DFT results

| Formula | Space group | System | Method | Result |
|---|---|---|---|---|
| geikielite (MgTiO3) | R-3 | holes | HSE06+SOC | Seebeck coefficient α for a doping density of 1e+18/cm³ at 900 K 899 μV/K; Seebeck coefficient α for a doping density of 1e+19/cm³ at 900 K 701 μV/K; Seebeck coefficient α for a doping density of 1e+20/cm³ at 900 K 502 μV/K; Seebeck coefficient α for a doping density of 1e+21/cm³ at 900 K 304 μV/K |
| Pt3Te2 | R32, rhombohedral | - | r2SCAN | Drude plasma energy 3.8 eV; ⟨v_F²⟩^(1/2) 0.58 ×10⁶ m/s; Allen–Dynes logarithmically averaged phonon energy 11 meV; coupling-weighted RMS phonon energy 14 meV; product λ⟨ω²⟩ of electron-phonon coupling strength and mean-square phonon energy 48 meV²; phonon energy at which the cumulative electron-phonon coupling λ(ω) reaches half its total 11 meV |
| Cu2HgSiSe2S2 | C2 | holes | HSE06+SOC | maximum power factor divided by relaxation time at 300 K with a Seebeck coefficient magnitude of at least 100 μV/K 9.5 ×10¹⁰ W/(m K² s) |
| Y4RhAl | F-43m, cubic | - | r2SCAN | mean Y on-site force constant 86 N/m; mean Rh on-site force constant 79 N/m; mean Al on-site force constant 60 N/m |